## clean anatase TiO$_{2}$(101) surface, ordered monolayer of the carboxylic acid C13H23F3O2 (R-COOH → RCOO* + H*, R = 12,12,12-trifluorododecyl, H* on a surface anion), coverage 2.58 molecules nm⁻², 1 per surface cell
r2SCAN+rVV10 on rev-vdW-DF2 geometries results
remark: not checked against measurements
reaction energy per molecule (from the uncoated surface and the gas, negative if favourable): -2.42 eV